Computed values

Formula  Space group  Method  Formation enthalpy [eV/atom]
Ag2CdZn3Ga2S8  P1  r2SCAN meta-GGA  -0.78
Ga2Cu3CaSb2O12  No. 201  r2SCAN meta-GGA  -1.65
URh2O6  No. 136  r2SCAN meta-GGA  -1.99
ThCr2Si2-type Co2LaP2  -  r2SCAN meta-GGA  -1.01
BiCuO2  C2/m  r2SCAN meta-GGA  -0.92
ZnSnSb2  I-42d  r2SCAN+rVV10  -0.08
K2SrBe2F8  R-3m  r2SCAN meta-GGA  -3.60
ordered Zr0.25Ti0.75N  No. 65  r2SCAN meta-GGA  -1.89
Bi2Ge2S5  No. 164  r2SCAN+rVV10  -0.30
CuRu3O12  R3c  r2SCAN meta-GGA  -0.69
Ba3CrN3  P63/m  r2SCAN meta-GGA  -0.94
CrGaLa3S7  No. 173  r2SCAN meta-GGA  -1.93
MoTaO4  No. 109  r2SCAN+U  -2.52
Mo9Se11  No. 176  r2SCAN meta-GGA  -0.57
Ge2O3  No. 148  r2SCAN+rVV10  -1.61
Co3Fe4(PO4)6  P-1  r2SCAN+U  -2.16
Al2Ti6C  No. 225  r2SCAN meta-GGA  -0.45
CuEr3SiS7  No. 173  r2SCAN meta-GGA  -1.75
ReBaH9  No. 194  r2SCAN meta-GGA  -0.35
RuTaAs  No. 216  r2SCAN meta-GGA  -0.52
GaCuTeS  No. 9  r2SCAN meta-GGA  -0.49
AlTaP2O12S  No. 9  r2SCAN meta-GGA  -2.47
ordered Hf0.75Ti0.25O2  No. 121  r2SCAN meta-GGA  -3.65
AgAl(SeO4)2  C2/m  r2SCAN meta-GGA  -1.16